When germanium telluride (R3m) (polar rhombohedral structure, [21̄1̄3] uniaxial tension, remaining stresses fully relaxed) is calculated with RPBE (remark: not checked against measurements; the functionals may not fail in the same way), the engineering tensile strain at peak stress is 8.7 %. When a surface Ti atom (bonded to 9 Ti, and to C of the adsorbate; level with the adsorbate-free surface's top heavy atom) beside reacted SiMe3(NMe2) (split into C5H14NSi (on Ti) and H (on Ti)) on bare (0001)-oriented titanium surface (surface concentration Γ = 0.84 nm⁻²) is calculated with r2SCAN ΔSCF on r2SCAN+rVV10 geometries (remark: its lab check passed, but had no case like this; other products may be lower), the Ti 2p3/2 BE (vs. E_F, one-point calibration to experiment) is 453.67 eV, the E_B(Ti 2p3/2) − E_B(substrate Ti 2p3/2) is -0.06 eV, the initial-state contribution to the Ti 2p3/2 core-level shift relative to the substrate peak is 0.09 eV and the final-state (screening) contribution to the Ti 2p3/2 binding energy shift from the substrate line is -0.15 eV. We ran PBE0-D3(BJ)//ωB97X-D3(BJ) on the gas-phase protolysis WH2Cp2 + HBr → WHCp2Br + H2 (remark: the same calculation in ωB97M-V missed its lab check on transition metals' reaction enthalpies) and found that its ΔH_rxn at 298 K is -67.4 kJ mol⁻¹. We ran DFT (r2SCAN) on an In atom (bonded to 6 O at 2.06 to 2.44 Å) in amorphous oxide of In and Ga in the atomic ratio 2:1 (quenched, defect-free, sample ID 7) (remark: such values missed their lab check, which had only other elements; a learned potential made the glass) and found that its ¹¹⁵In quadrupolar coupling constant C_Q is -183 MHz and its quadrupolar asymmetry parameter η_Q is 0.40. We ran r2SCAN+rVV10 on a free-standing (001) film of 6 cation layers cut from polar orthorhombic (Pca21) Hf0.5Zr0.5O2 (polar axis c, Hf and Zr in alternate planes, 1×2 cell, with 2 × (OH⁻ added on the positive face and H⁺ added on the negative face), doped with 2 N for O and 1 O vacancy per 53 Å² cell, dopants in the middle layers) (remark: not checked against measurements; includes the doped film's leaving its phase) and found that its mean Δ bond vector, doped vs undoped, cation layer 1 from the positive end of the polarization is 0.29 angstrom, its mean Δ bond vector, doped vs undoped, cation layer 2 from the positive end of the polarization is 0.30 angstrom, its mean Δ bond vector, doped vs undoped, cation layer 3 from the positive end of the polarization is 0.31 angstrom, its mean Δ bond vector, doped vs undoped, cation layer 4 from the positive end of the polarization is 0.40 angstrom, its mean Δ bond vector, doped vs undoped, cation layer 5 from the positive end of the polarization is 0.62 angstrom and its mean Δ bond vector, doped vs undoped, cation layer 6 from the positive end of the polarization is 0.60 angstrom. When F trapped at a vacancy in Pd (Fm-3m) (vacancies in equilibrium, under 1 bar of F2, if no compound forms) is calculated with RPBE on rescaled r2SCAN geometries (remark: not checked against measurements; run without spin, though r2SCAN would give the crystal moments), the log10 of the equilibrium concentration of dissolved F in atoms per host atom at 100 °C is -4.4, the log10 of the equilibrium concentration of dissolved F in atoms per host atom at 400 °C is -3.3 and the log10 of the equilibrium concentration of dissolved F in atoms per host atom at 800 °C is -2.7. We ran r2SCAN+rVV10 on the band of the antisymmetric deformation of CH3 bonded to Si (6 modes per cell) at the reacting site after the step O-H* + SiMe3(NMe2) → O-SiMe3* + HNMe2 on a-HfO₂ with 6.7 surface OH sites per nm² (computational cell 1.2 nm² in area) (remark: such values missed their lab check in r2SCAN+rVV10; one small patch, and a learned potential made the glass; the product may have lower forms) and found that its mean harmonic wavenumber weighted by IR intensity is 1452 cm^-1 and its harmonic frequency of the deuterated isotopologue (D replacing H) is 1048 cm^-1. We ran LAK + defect scattering theory on interstitial N in Al₃Pt₂ (P3̄m1) (displacing one Pt atom from its lattice site) (remark: not checked against measurements; less reliable, as a host atom has left its site; spin-orbit coupling would change it) and found that its average residual resistivity per at.% over crystal directions, dilute limit is 44.6 μΩ cm per at.%.